Simulation summary

Calculations on Li on Si's site in NiSi (Pnma) (rich limits set by the pure elements or spontaneous vacancies, ignoring other compounds) with RPBE on r2SCAN geometries (remark: not checked against measurements) yield a solution energy (Ni-rich, Li from bulk Li) of -0.57 eV and a solution energy (Si-rich, Li from bulk Li) of 0.36 eV. With r2SCAN+rVV10 on r2SCAN geometries, we obtain for an extra K atom in organosilicate glass (SiCOH) with one methyl group to each Si (charge +1, Fermi level at mid-gap, mean over cells' lowest sites) (remark: not checked against measurements; the glass is a bond-switching model) a solution energy (against bulk K) of -1.62 eV and a solution energy (against a free K atom) of -2.54 eV. Calculations on one Kr atom in hydrogenated amorphous SiCN with 39 atomic percent hydrogen (simulated as Si36N22C28H54) (min.-energy site, 1 cell, d(center–nearest atom) = 2.82 Å in pristine glass, min. contact d(Kr···H) = 2.85 Å) with rev-vdW-DF2 on r2SCAN+rVV10 geometries (remark: not checked against measurements; the glass is a bond-switching model) yield a solution energy (from the free gas, negative if bound) of -0.30 eV. With PBEsol on rescaled r2SCAN geometries, we obtain for P bound to the Al vacancy in scandium trialuminide (Pm-3m, No. 221) (4 Sc and 8 Al around the P atom, energy to form the vacancy counted, P2 gas as the P source, removed Al placed in a pure Al reservoir) (remark: not checked against measurements) a solution energy (without zero-point energy) of -0.95 eV and a solution energy (with zero-point energy from r2SCAN) of -0.94 eV. With r2SCAN+rVV10 on r2SCAN geometries, we obtain for an extra La atom in organosilicate glass (SiCOH) with CH2 as a quarter of its bridges (charge state q = 0, lowest-energy site per supercell, averaged over supercells) (remark: not checked against measurements; the glass is a bond-switching model) a solution energy (against bulk La) of 0.91 eV and a solution energy (against a free La atom) of -3.31 eV. Calculations on O bound to the Ta vacancy in tantalum carbide (Fm-3m, No. 225) (O coordination: 5 Ta, host C off-site, includes vacancy creation, reference states: gaseous O2 for O, pure element for removed Ta) with RPBE on rescaled r2SCAN geometries (remark: not checked against measurements) yield a solution energy (without zero-point energy) of 2.81 eV and a solution energy (with zero-point energy from r2SCAN) of 2.82 eV. Calculations on P bound to the Ni vacancy in nickel monoaluminide (Pm-3m, No. 221) (8 Al and 6 Ni around the P atom, energy to form the vacancy counted, P2 gas as the P source, removed Ni placed in a pure Ni reservoir) with r2SCAN+rVV10 on rescaled r2SCAN geometries (remark: not checked against measurements) yield a solution energy (without zero-point energy) of 1.09 eV and a solution energy (with zero-point energy from r2SCAN) of 1.11 eV. Calculations on one argon atom captured by a single vacancy in molybdenum (Im-3m, No. 229) (Ar coordinated by 14 Mo, vacancy formation energy included, referenced to Ar gas) with RPBE on rescaled r2SCAN geometries (remark: not checked against measurements) yield a solution energy (without zero-point energy) of 8.41 eV and a solution energy (with zero-point energy from r2SCAN) of 8.44 eV. Calculations on Ru on Nb's site in Nb2N (P-31m) with r2SCAN meta-GGA (remark: not checked against measurements) yield a solution energy (against bulk Ru and bulk Nb) of 2.16 eV. With rev-vdW-DF2 on r2SCAN+rVV10 geometries, we obtain for one HCl molecule in amorphous SiO2 (low density) (min.-energy site, 1 cell, d(center–nearest atom) = 3.21 Å in pristine glass, min. contact d(H···O) = 1.95 Å) (remark: not checked against measurements; the glass is a bond-switching model) a solution energy (from the free gas, negative if bound) of -0.36 eV. Calculations on Cu replacing C (Cu(C)) in titanium carbide (Fm-3m, No. 225) with PBEsol on r2SCAN geometries (remark: not checked against measurements) yield a solution energy (against bulk Cu and diamond) of 3.27 eV. Calculations on one HCl molecule in organosilica glass (SiCOH) with Si:CH3 = 3:2 (model composition Si27C18O45H54) (min.-energy site, 1 cell, d(center–nearest atom) = 2.93 Å in pristine glass, min. contact d(H···O) = 1.85 Å) with r2SCAN on r2SCAN+rVV10 geometries (remark: not checked against measurements; the glass is a bond-switching model) yield a solution energy (from the free gas, negative if bound) of -0.24 eV.